Calculated properties

We ran AM05 on MgZrZn2(110) (Fm-3m) (thickness t = 20.7 Å) (remark: doubtful: it includes the strain energy of another functional's geometry) and found that its E_surf is 1.6 J/m2.
When the (100) surface of Pb2AuI7 (P-1) (12.9 Å film) is calculated with PET-OMAD-S (machine-learned potential), the E_surf is 0.1 J/m2.